First-principles data

tetragonal (P42/nmc) Hf0.5Zr0.5O2 with La on 12.5% of the cation sites and W on 6.25% of the cation sites, stress-free, one quasi-random Hf13Zr13La4W2O64 cell by r²SCAN+rVV10 (remark: this method missed its lab check; the tetragonal cell is distorted, and is tetragonal only on average) → energy relative to the polar Pca21 phase -36.0 meV per formula unit
uncoated rutile-phase GeO$_2$(110), ordered monolayer of the amine C12H27N (R-NH2 → RNH2*, R = dodecyl), 3.74 molecules per nm², 2 per cell by rev-vdW-DF2 (remark: this kind of calculation missed its lab check; sensitive to the slab's thickness; such tilts were far too large) → mean tilt of the tails from the surface normal 46 degrees
a-SiCN:H (21 at.% H, Si$_{46}$N$_{32}$C$_{26}$H$_{28}$), reaction Si-C + HCl → Si-Cl + H-C of one molecule with one Si-C bond, at one 1.96 Å bond picked for a low transition state and as typical, with the attacked Si bonded to 2 N and 2 C, and the leaving C to 1 H and 3 Si at angles of 106°, 114° and 120° to the bond, in the product by r²SCAN+rVV10 (remark: the glass is a bond-switching model) → distance from the attacked Si to the leaving C 3.26 Å, distance from the attacked Si to the molecule's Cl 2.13 Å, distance from the molecule's Cl to the transferred H 2.17 Å, distance from the leaving C to the transferred H 1.08 Å
aqueous cleavage of the Si-O bond of Si-OH at a corner of the cage Si4O6, whose other corners bear H (a cluster model of SiO2) by OH⁻, 3 further explicit waters, etchant at 1 mol/L, associative path by ωB97M-V/C-PCM//B3LYP-D4 (remark: this method missed its lab check) → Gibbs energy of the reactant complex relative to the separated reactants (25 °C) -37.4 kJ/mol, Gibbs energy of the first transition state relative to the separated reactants (Si-O forms and 2 H transfers, 25 °C) 24.0 kJ/mol, Gibbs energy of the first intermediate relative to the separated reactants (adduct, 25 °C) -29.1 kJ/mol, Gibbs energy of the second transition state relative to the separated reactants (Si-O forms and 2 H transfers, 25 °C) 28.4 kJ/mol, Gibbs energy of the second intermediate relative to the separated reactants (adduct, 25 °C) -12.5 kJ/mol, Gibbs energy of the third transition state relative to the separated reactants (Si-O breaks, 25 °C) -8.5 kJ/mol